monoclinic HfO₂(1̄11) hydroxylated to 2.3 bridged and 2.3 terminal OH groups/nm², surface Hf atom (bonded to 6 O and H; 1.7 Å below the adsorbate-free surface's top heavy atom; one of 2 alike) beside intact adsorbed SiH2(NMe2)2, coverage 0.76 per nm²; PBEsol ΔSCF on r2SCAN+rVV10 geometries (remark: its lab check passed, but had no case like this; a bond of the surface opens; less sure for a transition metal in a compound); Hf 4f7/2 relative binding energy (substrate line set to zero): -0.02 eV